| Formula | Case | Functional | Remark | Result |
|---|---|---|---|---|
| a-HfO2 with a surface OH coverage of 6.7 per nm² | reaction O-H* + HfCp(NMe2)3 → O-Hf(C5H5)(NMe2)2* + HNMe2 (HfCp(NMe2)3 = (cyclopentadienyl)tris(dimethylamido)hafnium) at a full inhibitor layer of butylphosphonic acid (bound by BuPO3H2 + OH* → PC4H10O3* + H2O; 3.3 per nm²), at a gas pressure of 10 Pa, in a 1.19 nm² simulation cell | transition-state theory on ωB97M-V//r2SCAN+rVV10 | not checked against measurements; from a constrained structure, not a true saddle; one patch of a glass that a learned potential made; the final products' energy is unknown; with estimated vibrations | log10 of the net rate per site in s⁻¹, ignoring competing reactions (150 °C) -52.1; log10 of the net rate per site in s⁻¹, ignoring competing reactions (250 °C) -43.5; log10 of the net rate per site in s⁻¹, ignoring competing reactions (350 °C) -37.7 |
| β-Si3N4(0001) surface terminated with 6.0 NH2 and 6.0 NH per nm² | band of the symmetric N-H stretch of weakly hydrogen-bonded NH2 bonded to Hf and Si (one mode per cell) at the reacting site after the step N-H* + Hf(OMe)4 → N-Hf(OMe)3* + MeOH, cell area 1.5 nm² | rev-vdW-DF2 | not checked against measurements; the product may have lower forms | infrared intensity (per cell, field normal to the surface) 0.5 km/mol |
| amorphous phase of In-Ga-Zn-O with 3:1:2 cation stoichiometry | O atom (bonded to 2 In and 1 Ga; 3.31 Å from the defect) at an O vacancy holding one H (charge +1; as H on metal; the missing O was bonded to 1 In and 3 Zn; nearest metals Zn at 2.0 Å, In at 2.1 Å, Zn at 2.4 Å, Zn at 2.5 Å and Zn at 3.4 Å) | r²SCAN | not checked against measurements; a learned potential made the glass; without the cell's charged background, about 0.2 eV higher per unit of positive charge; with the core hole its sign may differ | initial-state O 1s binding-energy shift (relative to its element's mean in the defect-free film) 0.10 eV; initial-state O 1s binding-energy shift (relative to the same atom without the defect) 0.06 eV |
| a-SiO2 with a surface OH coverage of 4.1 per nm² | reaction OH* + EtOH → OEt* + H2O (EtOH = ethanol), 1.45 nm² supercell | optB88-vdW//r2SCAN+rVV10 | not checked against measurements; one patch of a glass that a learned potential made; the gaseous product is hardly bound there; the slab has a lower form | reaction energy (from the separated reactants to the adsorbed products) -0.25 eV |
| gaseous Al(CH2CHCH2)(C2H5)2 | partial pressure 10 Pa in 100 Pa of N2 | unimolecular rate theory on PBE0-D3(BJ) | the same calculation in ωB97M-V missed its lab check on main-group rates | log10 of an upper bound on the total one-step unimolecular decomposition rate in s⁻¹ (100 °C) -6.2; log10 of an upper bound on the total one-step unimolecular decomposition rate in s⁻¹ (200 °C) -2.1; log10 of an upper bound on the total one-step unimolecular decomposition rate in s⁻¹ (300 °C) 0.5; log10 of an upper bound on the total one-step unimolecular decomposition rate in s⁻¹ (400 °C) 2.4; temperature at which an upper bound on the total one-step unimolecular decomposition rate reaches 0.01 s⁻¹ 205 °C |
| amorphous In-Zn oxide (In:Zn = 1:1) | O atom (bonded to 3 In and 1 Zn at 2.04 to 2.23 Å), defect-free, quenched sample 3 | HSE06 on r2SCAN geometries | such values missed their lab check; a learned potential made the glass | quadrupole coupling C_Q of ¹⁷O 2.46 MHz |
| wurtzite ZnO with 25% Cd on the cation sublattice | (0001) film, biaxial strain ε = -2%, one quasi-random cation arrangement in a Zn36Cd12O48 cell | r2SCAN+rVV10 | - | volume per cation site 24.87 Å³; c/a ratio 1.668; mean internal parameter u 0.3706; mean in-plane stress (positive if tensile) -3.6 GPa |
| Si(001)-(2×1) with no spectator adsorbates around the reaction site | reaction PH2* → PH* + H* (decomposition of an adsorbed fragment; the group's H moves to a surface Si atom that is two bonds from its site, and its P atom bonds to a surface Si atom that is two bonds from its site) at the two atoms of one dimer (Si-PH2 and Si-H), 2.36 nm² surface cell | rev-vdW-DF2//r2SCAN+rVV10 | r2SCAN+rVV10 missed its lab check on barriers; a bare dimer is flat rather than buckled in some state; a spin crossing wasn't calculated | activation barrier 1.20 eV |
| gaseous BH(OMe)2 | name: dimethoxyborane | ωB97M-V//ωB97X-D3(BJ) | - | change in the cation's energy on relaxing from the neutral's geometry -0.35 eV |
| Si3H8* → SiH3SiH2SiH2* + H* on the Si-terminated Mo5Si3(110) surface | - | harmonic transition-state theory on RPBE//rev-vdW-DF2 | a bond is so stretched that an adsorbate may be little more than its pieces; it probably has a faster way to split; no saddle, as the path falls straight to the products; a reactant or product has no intact minimum; further bonds break past the saddle | log10 of the backward rate constant in s⁻¹ (300 °C, per site at unit coverages) 8.9 |
| H at an interstitial site in amorphous In-Ga oxide (In:Ga = 1:5 at. ratio) | sample #5 (180 atoms), Fermi level at the CBM, relative to ½H2 | DD-PBE0 | a learned potential made the glass; not checked against measurements; includes a lasting rearrangement of the glass | formation energy at the most stable site (charge -1, as a hydroxyl beside two trapped electrons) -0.20 eV |
| the reaction Rh(CH2CHCHCH2)(Cp)* → Rh(CH2CHCCH2)(Cp)* + H* on Rh(211) | - | optB88-vdW//rev-vdW-DF2 | this method puts whole depositions too far uphill | reaction energy (each species adsorbed separately) -0.63 eV |